Al4Cu2Ir (Cmmm) was studied in AM05, where its density of states within about 0.2 eV of the Fermi level equals 0.248 states/eV per atom.

Within HSE06 hybrid DFT, IrTa4Zn3 (Pmmm) is found to have a volume of 15.9 Å³/atom.

CuPS2 (R3m) was studied in MACE-MPA-0 (machine-learned potential), where its energy of formation equals -0.02 eV/atom.

Within DFT (PBEsol), Cd2HgS2Te (Imm2) is found to have a bulk modulus of 53 GPa.

Au2Lu (P6/mmm) (+1.2% uniaxial deformation along [0001]) was studied in WC, where its density of states within about 0.2 eV of the Fermi level equals 0.612 states/eV per atom, its mean Fermi velocity equals 5.957 10⁵ m/s, its energy relative to the unstrained cell equals 0.973 meV/atom and its uniaxial stress, positive in tension equals 1.356 GPa.

CoW5 (Cmmm) was studied in HSE06 hybrid DFT, where its volume equals 15.2 Å³/atom.

ZrPtSi (P-62m) was studied in DFT (PBEsol), where its lowest optical phonon at the zone centre (negative if imaginary) equals 66.07 cm⁻¹.

Ge2OF2 (P42/nmc) was studied in DFT-LDA, where its hole mass (harmonic mean over directions) equals 0.854 m_e.